cubic TiW$_{7}$ (No. 229); LAK; density of states N(E) averaged over approximately E$_{F}$ ± 0.4 eV 0.435 states/eV per atom
Ir8Si3Ge (Pm); r²SCAN; mass per unit volume 17.18 g/cm^3; average nearest-neighbor distance ⟨d$_{NN}$⟩ 2.438 Å; lattice parameter a 5.313 Å; b 4.002 Å; unit-cell edge length c 7.705 Å; angle between the a and c axes of the conventional cell 90.00 deg
monoclinic Sr$_{4}$GeTeI$_{2}$ (No. 10), neutral I interstitial, 32-atom simulation cell; r²SCAN; calculated largest energy gap near the Fermi level 0.676 eV; calculated electronic gap between occupied and empty levels 0.000 eV
hexagonal Ga$_{2}$AlSb$_{3}$ (No. 186), (10$\bar{1}$0)-oriented surface, d$_{slab}$ = 3.7 Å; HSE; calculated electronic band gap 1.9 eV